{"formula": "bare Ru(0001) surface", "case": "reaction Ru(tmm)(CO)3 → C7H5O3Ru* + H* (by C-H scission; Ru(tmm)(CO)3 = tricarbonyl(trimethylenemethane)ruthenium) at a full inhibitor layer of CF3C2H4SH (bound by CF3C2H4SH → C3H4SF3* + ½ H2; 5.7 per nm²), less one molecule per cell,, 1.57 nm² cell", "xc": "r2SCAN+rVV10", "remark": "not checked against measurements; the inhibitors move aside, over an unknown barrier; the reference layer relaxed to a lower form", "energy change of reaction from isolated reactants to adsorbed products [eV]": 0.81}
{"formula": "O-Ru(C6H6)(chd·H)*-modified a-Al2O3 (7.2 OH per square nanometre), the chemisorbed product of O-H* + Ru(C6H6)(chd) → O-Ru(C6H6)(chd·H)*", "case": "H2 adsorbed, 1.11 nm² cell", "xc": "r2SCAN+rVV10", "remark": "one patch of a glass that a learned potential made; the slab has a lower form", "dipole moment change per cell upon adsorption (positive end outward = positive) [e Å]": -0.01, "zero-point energy correction to the adsorption energy [eV]": 0.06, "harmonic ΔS of adsorption at 250 °C and 1 bar [J/(mol K)]": -79}